Computed values

| formula | space group | case | functional | result |
|---|---|---|---|---|
| Ge2O6SnTi | P4mm | - | MACE-MPA-0 (machine-learned potential) | volume 13.9 Å³/atom |
| In4Ga2P3Sb3 | Cm | -1.6% biaxial strain in the (001) plane | DFT-LDA | calculated band gap 0.00 eV |